Computed values

With DFT-r2SCAN, we obtain for Fe1 Ni2 Ti1 (space group P4/mmm) a ρ × λ (worst axis) of 17.4 ×10⁻¹⁶ Ω m² and a transport spin polarization Pt of -42 %.

With DFT-r2SCAN, we obtain for La2AuGa4Al3 (space group P-4m2) a ρ × λ (worst axis) of 68.2 ×10⁻¹⁶ Ω m².

With DFT-r2SCAN, we obtain for Ca3 In2 Mg1 (space group P4/mmm) a ρ × λ (worst axis) of 14.8 ×10⁻¹⁶ Ω m².

Calculations on Al2 Au1 Co1 (space group P4/mmm) with DFT-r2SCAN yield a ρ × λ (worst axis) of 35.2 ×10⁻¹⁶ Ω m².

Calculations on P1 Ru1 Sc2 (space group Amm2) with DFT-r2SCAN yield a ρ × λ (worst axis) of 28.5 ×10⁻¹⁶ Ω m².

With DFT-r2SCAN, we obtain for Ge2 Pd7 Sb1 (space group I4/mmm) a ρ × λ (worst axis) of 15.7 ×10⁻¹⁶ Ω m².

With r2SCAN+U+rVV10, we obtain for Cl8 Co2 Pb1 Rb1 (space group R-3) a ρ × λ (worst axis) of 382 ×10⁻¹⁶ Ω m² and a transport spin polarization Pt of -30 %.

Calculations on ordered Ba0.25Ca0.75Al2 (space group R3m) with DFT-r2SCAN yield a ρ × λ (worst axis) of 18.1 ×10⁻¹⁶ Ω m².